Simulation summary

[harmonic transition-state theory on optB88-vdW//rev-vdW-DF2] the reaction CH2N* → HCN* + H* on Hf/N-terminated HfN(100) (remark: the same calculation in rev-vdW-DF2 missed its lab check on barriers; the program warned about an electronic state): log10 kf(200 °C) in s⁻¹ = 6.9, log10 kf(300 °C) in s⁻¹ = 7.6, log10 kf(400 °C) in s⁻¹ = 8.2, 300 °C reverse rate constant per site at unit coverages, log10(k/s⁻¹) = 5.9
[harmonic transition-state theory on r2SCAN+rVV10//rev-vdW-DF2] reaction Ir(EtCp)(chd)* → Ir(cyclo[C(CHCH3)CHCHCHCH])(chd)* + H* on Ir(211) precovered with 7.7 O per nm², 1.82 nm² cell, chd: 1,3-cyclohexadiene (remark: the same calculation in rev-vdW-DF2 missed its lab check on clean surfaces' barriers; DFT didn't follow the whole path; may be too fast, as any rise to the separated fragments isn't counted): log10 kf(200 °C) in s⁻¹ = 11.2, log10 kf(300 °C) in s⁻¹ = 11.1, log10 kf(400 °C) in s⁻¹ = 11.0, log10 γ (reaction probability per gas-phase collision with the surface, no blocking by the layer, 300 °C) = 0.0
[harmonic transition-state theory on r2SCAN+rVV10//rev-vdW-DF2] AlH(CH3)2F* + TaF4* -> Al(CH3)2F* + TaHF4* on Al-terminated Al3Ta (110) (remark: the same calculation in rev-vdW-DF2 missed its lab check on barriers; no saddle, as the path falls straight to the products): log10 of the forward rate constant in site⁻¹ s⁻¹ at 200 °C and unit coverages = 9.6, log10 of the forward rate constant in site⁻¹ s⁻¹ at 300 °C and unit coverages = 10.0, log10 of the forward rate constant in site⁻¹ s⁻¹ at 400 °C and unit coverages = 10.2, 300 °C reverse rate constant per site at unit coverages, log10(k/s⁻¹) = 9.8
[harmonic transition-state theory on r2SCAN+rVV10//rev-vdW-DF2] the reaction CH3C(O)CHC(CH2)O* → CH2C(O)CHC(CH2)O* + H* on Ru(10-11) (remark: the same calculation in rev-vdW-DF2 missed its lab check on barriers): log10 kf(200 °C) in s⁻¹ = 11.9, log10 kf(300 °C) in s⁻¹ = 12.0, log10 kf(400 °C) in s⁻¹ = 12.1, 300 °C reverse rate constant per site at unit coverages, log10(k/s⁻¹) = 5.9
[harmonic transition-state theory on rev-vdW-DF2] elementary step AlCl2* + * → AlCl* + Cl* on Al3Ti(110) with Al termination (remark: this method missed its lab check on barriers): log10 kf(200 °C) in s⁻¹ = 8.8, log10 kf(300 °C) in s⁻¹ = 9.5, log10 kf(400 °C) in s⁻¹ = 10.0, 300 °C reverse rate constant per site at unit coverages, log10(k/s⁻¹) = 12.2
[harmonic transition-state theory on r2SCAN+rVV10//rev-vdW-DF2] the reaction H2O2* → OOH* + H* on Cu(111) (remark: the same calculation in rev-vdW-DF2 missed its lab check on barriers; a lower path, on which other bonds change too, may exist): log10 kf(200 °C) in s⁻¹ = 5.1, log10 kf(300 °C) in s⁻¹ = 6.3, log10 kf(400 °C) in s⁻¹ = 7.1, 300 °C reverse rate constant per site at unit coverages, log10(k/s⁻¹) = 3.6, log10 of the reactive uptake coefficient per gas-surface collision at T = 300 °C = -4.3
[harmonic transition-state theory on RPBE//rev-vdW-DF2] BF3* → BF2* + F* on W(110): log10 kf(200 °C) in s⁻¹ = 10.4, log10 kf(300 °C) in s⁻¹ = 10.9, log10 kf(400 °C) in s⁻¹ = 11.2, 300 °C reverse rate constant per site at unit coverages, log10(k/s⁻¹) = 10.6, log10 of the reactive uptake coefficient per gas-surface collision at T = 300 °C = -6.2
[harmonic transition-state theory on r2SCAN+rVV10//rev-vdW-DF2] surface reaction CHNH2_ads → NH2_ads + CH_ads over Mo(111) (remark: the same calculation in rev-vdW-DF2 missed its lab check on barriers): log10 kf(200 °C) in s⁻¹ = 8.9, log10 kf(300 °C) in s⁻¹ = 9.7, log10 kf(400 °C) in s⁻¹ = 10.2, 300 °C reverse rate constant per site at unit coverages, log10(k/s⁻¹) = -3.8
[harmonic transition-state theory on optB88-vdW//rev-vdW-DF2] reaction Ni(tmeda)Cl2* + Si* → Ni(tmeda)Cl* + SiCl* on Si-terminated NiSi2(111), tmeda: tetramethylethylenediamine (remark: the same calculation in rev-vdW-DF2 missed its lab check on barriers; further bonds break past the saddle): log10 of the forward rate constant in site⁻¹ s⁻¹ at 200 °C and unit coverages = 5.0, log10 of the forward rate constant in site⁻¹ s⁻¹ at 300 °C and unit coverages = 6.3, log10 of the forward rate constant in site⁻¹ s⁻¹ at 400 °C and unit coverages = 7.3, 300 °C reverse rate constant per site at unit coverages, log10(k/s⁻¹) = -3.2
[harmonic transition-state theory on rev-vdW-DF2] surface reaction MoO2I(a) → MoOI(a) + O(a) on the Si termination of hexagonal MoSi2(10-11) (remark: this method missed its lab check on barriers; no saddle, as the path falls straight to the products): log10 kf(200 °C) in s⁻¹ = 3.2, log10 kf(300 °C) in s⁻¹ = 4.9, log10 kf(400 °C) in s⁻¹ = 6.0, 300 °C reverse rate constant per site at unit coverages, log10(k/s⁻¹) = 4.2
[harmonic transition-state theory on r2SCAN+rVV10//rev-vdW-DF2] CHNH* dissociation to CNH* and H* on C54-phase TiSi2(131) with mixed Si/Ti termination (indexed with a < b < c) (remark: the same calculation in rev-vdW-DF2 missed its lab check on barriers): log10 kf(200 °C) in s⁻¹ = 5.6, log10 kf(300 °C) in s⁻¹ = 7.1, log10 kf(400 °C) in s⁻¹ = 8.1, 300 °C reverse rate constant per site at unit coverages, log10(k/s⁻¹) = 10.7
[harmonic transition-state theory on optB88-vdW//rev-vdW-DF2] reaction AlCpCl2* → AlCl2* + (Cp)* on Al/Ir-terminated IrAl(110) (remark: the same calculation in rev-vdW-DF2 missed its lab check on barriers): log10 kf(200 °C) in s⁻¹ = 6.2, log10 kf(300 °C) in s⁻¹ = 7.7, log10 kf(400 °C) in s⁻¹ = 8.8, 300 °C reverse rate constant per site at unit coverages, log10(k/s⁻¹) = 6.6, log10 of the reactive uptake coefficient per gas-surface collision at T = 300 °C = 0.0
[harmonic transition-state theory on optB88-vdW//rev-vdW-DF2] MoO(OH)N_ads + H_ads → MoON_ads + H2O_ads on Mo2N(001) (β phase, Mo/N-terminated) (remark: the same calculation in rev-vdW-DF2 missed its lab check on barriers; the saddle is only one stage's, and another may be higher; DFT didn't follow the whole path): log10 of the forward rate constant in site⁻¹ s⁻¹ at 200 °C and unit coverages = -7.3, log10 of the forward rate constant in site⁻¹ s⁻¹ at 300 °C and unit coverages = -3.7, log10 of the forward rate constant in site⁻¹ s⁻¹ at 400 °C and unit coverages = -1.1, 300 °C reverse rate constant per site at unit coverages, log10(k/s⁻¹) = 9.2
[harmonic transition-state theory on optB88-vdW//rev-vdW-DF2] reaction H2O* + O* → 2 OH* on Si-terminated IrSi(011) (axes b < a < c) (remark: the same calculation in rev-vdW-DF2 missed its lab check on barriers): log10 of the forward rate constant in site⁻¹ s⁻¹ at 200 °C and unit coverages = 13.0, log10 of the forward rate constant in site⁻¹ s⁻¹ at 300 °C and unit coverages = 13.1, log10 of the forward rate constant in site⁻¹ s⁻¹ at 400 °C and unit coverages = 13.1, 300 °C reverse rate constant per site at unit coverages, log10(k/s⁻¹) = -4.7
[harmonic transition-state theory on optB88-vdW//rev-vdW-DF2] COOH_ad → CO2_ad + H_ad on RhSi(011) (MnP-type, Si-terminated, axes b < a < c) (remark: the same calculation in rev-vdW-DF2 missed its lab check on barriers): log10 kf(200 °C) in s⁻¹ = 6.6, log10 kf(300 °C) in s⁻¹ = 7.7, log10 kf(400 °C) in s⁻¹ = 8.5, 300 °C reverse rate constant per site at unit coverages, log10(k/s⁻¹) = 3.8
[harmonic transition-state theory on RPBE//rev-vdW-DF2] *NH3 + *O → *NH2 + *OH on Co(0001) (remark: a lower minimum lies just before the saddle): log10 of the forward rate constant in site⁻¹ s⁻¹ at 200 °C and unit coverages = 3.4, log10 of the forward rate constant in site⁻¹ s⁻¹ at 300 °C and unit coverages = 5.1, log10 of the forward rate constant in site⁻¹ s⁻¹ at 400 °C and unit coverages = 6.2
[harmonic transition-state theory on r2SCAN+rVV10//rev-vdW-DF2] CH3CH(CH2)CH3 ligand dissociation on Al/Sc-terminated Al3Sc(111) (Al(CH3CH(CH2)CH3)I* → AlI* + CH3CH(CH2)CH3*) (remark: the same calculation in rev-vdW-DF2 missed its lab check on barriers): log10 kf(200 °C) in s⁻¹ = -0.7, log10 kf(300 °C) in s⁻¹ = 1.6, log10 kf(400 °C) in s⁻¹ = 3.3, 300 °C reverse rate constant per site at unit coverages, log10(k/s⁻¹) = 4.9
[harmonic transition-state theory on RPBE//rev-vdW-DF2] surface reaction CF3C(O)2CHC(CF3)O_ads → CHC(CF3)O_ads + CF3C(O)O_ads over Rh(211): log10 kf(200 °C) in s⁻¹ = 13.0, log10 kf(300 °C) in s⁻¹ = 13.1, log10 kf(400 °C) in s⁻¹ = 13.1, 300 °C reverse rate constant per site at unit coverages, log10(k/s⁻¹) = -7.5
[harmonic transition-state theory on optB88-vdW//rev-vdW-DF2] SiH3SiH2(a) → SiH3(a) + SiH2(a) at the Si-terminated CoSi2(111) surface (remark: the same calculation in rev-vdW-DF2 missed its lab check on barriers; a bond is so stretched that an adsorbate may be little more than its pieces; no saddle was found on the path): log10 kf(200 °C) in s⁻¹ = 12.9, log10 kf(300 °C) in s⁻¹ = 13.0, log10 kf(400 °C) in s⁻¹ = 13.1
[harmonic transition-state theory on RPBE//rev-vdW-DF2] reaction Rh(PF3)* → Rh* + PF3* on Al/Rh-terminated RhAl(110): log10 kf(200 °C) in s⁻¹ = 0.8, log10 kf(300 °C) in s⁻¹ = 2.9, log10 kf(400 °C) in s⁻¹ = 4.3, 300 °C reverse rate constant per site at unit coverages, log10(k/s⁻¹) = 3.6
[harmonic transition-state theory on optB88-vdW//rev-vdW-DF2] reaction Zr(CH3NCH2)* → Zr* + CH3NCH2* on Si-terminated ZrSi2(021) (axes c < a < b) (remark: the same calculation in rev-vdW-DF2 missed its lab check on barriers): log10 kf(200 °C) in s⁻¹ = 0.2, log10 kf(300 °C) in s⁻¹ = 2.3, log10 kf(400 °C) in s⁻¹ = 3.8, 300 °C reverse rate constant per site at unit coverages, log10(k/s⁻¹) = 5.2
[harmonic transition-state theory on optB88-vdW//rev-vdW-DF2] elementary step CH3N(C)CH2CH2NC* → CH3N(C)CH2CHNC* + H* at the Al/Co-terminated (110) surface of CoAl (remark: the same calculation in rev-vdW-DF2 missed its lab check on barriers): log10 kf(200 °C) in s⁻¹ = 0.3, log10 kf(300 °C) in s⁻¹ = 2.6, log10 kf(400 °C) in s⁻¹ = 4.2, 300 °C reverse rate constant per site at unit coverages, log10(k/s⁻¹) = 2.4
[harmonic transition-state theory on RPBE//rev-vdW-DF2] the reaction cyclo[CH(CH2CH3)CH2CH2CH2CH2]* → cyclo[C(CH2CH3)CH2CH2CH2CH2]* + H* on Al/Ni-terminated NiAl(110) (remark: the barrier may be too low, as DFT didn't follow the whole path; the reactant is unbound in this method, so this means little): log10 kf(200 °C) in s⁻¹ = -3.5, log10 kf(300 °C) in s⁻¹ = -0.8, log10 kf(400 °C) in s⁻¹ = 1.2
[harmonic transition-state theory on r2SCAN+rVV10//rev-vdW-DF2] TaF5* + SiCl3* -> TaF4* + SiCl3F* on Si-terminated TaSi2 (10-12) (remark: the same calculation in rev-vdW-DF2 missed its lab check on barriers; further bonds break past the saddle): log10 of the forward rate constant in site⁻¹ s⁻¹ at 200 °C and unit coverages = 3.3, log10 of the forward rate constant in site⁻¹ s⁻¹ at 300 °C and unit coverages = 4.8, log10 of the forward rate constant in site⁻¹ s⁻¹ at 400 °C and unit coverages = 5.8, 300 °C reverse rate constant per site at unit coverages, log10(k/s⁻¹) = 5.2